Simulation summary

| Compound | Space group | Case | Theory | Remark | Strain energy [meV atom⁻¹] |
|---|---|---|---|---|---|
| tetragonal PdAuPb4 | I422, No. 97 | -2.4% isotropic strain within the (001) plane | DFT (r2SCAN) | doubtful | 6.458 |